Simulation summary

Crystal; Functional; Remark; Jump rate per path along the easiest diffusion direction at 25 °C [s⁻¹]; Jump rate per path along the easiest diffusion direction at 100 °C [s⁻¹]; Jump rate per path along the easiest diffusion direction at 250 °C [s⁻¹]; Jump rate per path along the easiest diffusion direction at 400 °C [s⁻¹]
individual Mn adatom on W(110) at +3% (tensile) in-plane biaxial strain; transition-state theory on r2SCAN+rVV10; "not checked against measurements; functionals disagree on its spin"; 2.1e+06; 3.4e+07; 8.4e+08; 4.9e+09
lone Mo adatom on biaxially stretched graphene (1.5% tensile strain); transition-state theory on PBEsol; "the same calculation in r2SCAN+rVV10 missed its lab check on barriers; assumes that the spin changes freely along the path; functionals disagree on its spin; the prefactor is assumed, and may be tenfold off"; 6600; 520000; 8.4e+07; 1.5e+09
isolated Zn atom on the clean (10-10) surface of wurtzite-phase ZnO; transition-state theory on HSE06//r2SCAN+rVV10 with r2SCAN+rVV10's prefactor; the same calculation in r2SCAN+rVV10 missed its lab check on barriers; 470000; 1.1e+07; 4e+08; 3e+09
a single F adatom on monolayer 1T-HfSe2; transition-state theory on r2SCAN+rVV10; "this method missed its lab check on barriers; may depend on the cell and k-mesh"; 0.030; 21; 37000; 2.4e+06